r²SCAN run on monoclinic gallium sesquioxide, complex of F incorporated on the O sublattice and interstitial H (F(O)–H(i)), charge 0, on the O site with 3 Ga at 1.84 to 1.94 Å, atom: F with 3 Ga at 1.94 to 2.14 Å and 1 O at 2.51 Å, part of the defect finished: F Bader charge q (ground state) = -0.80 e
r2SCAN on r2SCAN+rVV10 geometries run on hydroxylated α-Al2O3(0001) surface with 15.3 bridging OH groups per nm², F atom (bonded to C; accepting an H bond from O; one of 2 alike) of intact adsorbed CF2, areal coverage of 0.73 per square nanometer finished: ground-state q_Bader(F) = -0.71 e, Bader charge on core-ionised F, counting the hole's positive charge = 0.03 e, Bader electrons gained by the adsorbate upon core-hole creation (overestimates the charge transfer) = 0.24
r2SCAN on r2SCAN+rVV10 geometries run on silicon (100) surface in the 2×1 reconstruction with one hydrogen atom bonded to each dimer atom, F atom (in C4F5; bonded to C; F-C 1.31 Å; one of 4 alike) of reacted hexafluorobutadiene (split into C4F5 (on Si) and F (on Si)), areal coverage of 0.85 per square nanometer (remark: other products may be lower) finished: ground-state q_Bader(F) = -0.66 e, Bader charge on core-ionised F, counting the hole's positive charge = 0.07 e, Bader electrons gained by the adsorbate upon core-hole creation (overestimates the charge transfer) = 0.15, highest minus lowest initial-state F 1s core-level shift (CLS) among like atoms = 0.24 eV
r2SCAN on r2SCAN+rVV10 geometries run on hydroxylated monoclinic ZrO2(-111), with 4.5 bridging OH per nm², F atom (in ClF; bonded to Cl) of reacted ClF3 (split into ClF (on O) and 2 × F (on Zr)), coverage 0.75 per nm² (remark: other products may be lower) finished: ground-state q_Bader(F) = -0.57 e, Bader charge on core-ionised F, counting the hole's positive charge = 0.04 e, Bader electrons gained by the adsorbate upon core-hole creation (overestimates the charge transfer) = 0.44
r2SCAN on r2SCAN+rVV10 geometries run on bare Cu(111), F atom (bonded to 2 Cu of the surface; one of 3 alike) of reacted SF6 (split into F3S (with no bond to the surface) and 3 × F (on Cu)), coverage 1.14 per nm² (remark: other products may be lower) finished: ground-state q_Bader(F) = -0.71 e, Bader charge on core-ionised F, counting the hole's positive charge = -0.07 e, Bader electrons gained by the adsorbate upon core-hole creation (overestimates the charge transfer) = 0.38
r2SCAN on r2SCAN+rVV10 geometries run on Ir(111)-(2×2)-O (θ = 1/4, fcc sites), F atom (bonded to C; one of 3 alike) of intact adsorbed CF3COOH, areal coverage of 0.98 per square nanometer (remark: at best metastable, as a reacted form is lower; a bond of the surface opens) finished: ground-state q_Bader(F) = -0.66 e, Bader charge on core-ionised F, counting the hole's positive charge = 0.07 e, Bader electrons gained by the adsorbate upon core-hole creation (overestimates the charge transfer) = 0.38, highest minus lowest initial-state F 1s core-level shift (CLS) among like atoms = 0.09 eV
r²SCAN run on single F atom inserted into amorphous Ru50Ta50, in one cell, at the highest saddle of the easiest endless path, with nearby atoms Ta 2.07, Ta 2.08, Ru 2.18 Å away (remark: a learned potential made the glass) finished: partial charge on fluorine from Bader analysis = -0.81 e, approximate partial atomic volume of fluorine = 9.3 Å3, largest displacement magnitude among host atoms (on Ru) = 1.31 Å
r²SCAN run on a-HfO2 between two TiN(001) contacts (5.2 extra O/nm²), added F atom (bonded to 4 Ti at 2.23 to 2.31 Å; in the electrode's outer plane) at F on N's site (in the electrode's outer plane) in a stack (remark: one small model of the interface; the stack has a lower, rebuilt form; includes a wider rearrangement of the stack; atoms move off their sites) finished: q_Bader(F) in the ground state = -0.84 e